Computed values

At the scalar-relativistic r2SCAN level, a free pair of neutral silver and iridium atoms (lowest-energy electronic state found) shows a HOMO level at 1.5 Å separation of -4.25 eV, a HOMO level at 1.6 Å separation of -4.42 eV, a HOMO level at 1.8 Å separation of -4.50 eV, a HOMO level at 2 Å separation of -4.57 eV, a HOMO level at 2.2 Å separation of -4.65 eV and a HOMO level at 2.4 Å separation of -4.55 eV.